Al2In4P8SiZn(021) surface (No. 3) was studied in r²SCAN+rVV10, where its γ_surf equals 1.0 J/m2.

Within r2SCAN, Be2CoFe(112) surface (No. 139) is found to have a γ_surf of 2.3 J/m2.